Calculated properties

formula, symmetry, system, theory, remark, result
TiSiC2, R3m, -, HSE06, -, calculated lowest direct bandgap 2.238 eV
Cd2SSe, R3m, under biaxial strain of -3% in the (0001) plane, PBEsol, -, average volume per atom 25.6 Å^3/atom
LiTiCu4, F-43m, -, r2SCAN, -, ΔE_f 0.00 eV per atom
K2Li4LaAcAs4, C2/m, -, HSEsol+SOC, doubtful: it includes the strain energy of another functional's geometry, mixing enthalpy with respect to P-3m1 KLi2AcAs2 and P-3m1 KLi2LaAs2 3.053 meV per atom
CdNaRbTe2, I-4m2, -, mBEEF, -, conduction-band effective mass 0.21 m0
LiCsGeF6, P312, -, HISS, -, "elastic stiffness constant C33 51.26 GPa; elastic stiffness constant C44 12.10 GPa; ν (Hill average) 0.299; longitudinal acoustic velocity (polycrystalline average) 3.482 km s⁻¹; speed of sound (shear waves, polycrystal) 1.864 km s⁻¹; elastic-constant Debye temperature T_D 241.5 K"
MgCs2GeTe4, I-42m, -, TM, -, calculated lowest direct bandgap 1.300 eV
Ga4CaBaO8, Imm2, external pressure of 20 GPa, HSE06, -, calculated lowest direct bandgap 5.306 eV
AgLiP2, C2/m, -, PET-MAD-S 1.6 (machine-learned potential), without LO-TO splitting, highest optical phonon frequency at Γ 484 cm^-1
AlAsO4, Cmcm, constrained to the AlPO4 lattice, DD-r²SCANH, -, calculated lowest direct bandgap 7.386 eV
InZr2, I4/mmm, -, PBEsol, -, elastic stiffness constant C13 79.88 GPa; elastic stiffness constant C33 144.7 GPa; elastic stiffness constant C44 51.19 GPa; direction-averaged Drude plasma frequency 4.794 eV; free-carrier plasma energy in the ab plane 4.995 eV; c-axis unscreened plasma energy 4.363 eV
Al2CuSc3, P4/mmm, -, LDA, -, DOS within ~0.2 eV of E_F 0.662 states/eV per atom
ZrAuGa, F-43m, -, MS2, -, ΔE_f -0.63 eV per atom
GaNiCo2, F-43m, -, PET-OMat-S (machine-learned potential), -, lowest q = 0 optical phonon frequency ν_opt (minus sign if imaginary) 173.0 cm^-1
AuPd2V, P4/mmm, -, rev-vdW-DF2, -, DOS within ~0.2 eV of E_F 0.876 states/eV per atom; Fermi velocity averaged over the Fermi surface 4.120 10⁵ m/s
Cd3Hg2S4Te, Imm2, "+3% biaxial strain in the (100) plane, other dimensions held", HSE06, -, calculated VBM–CBM gap 0.43 eV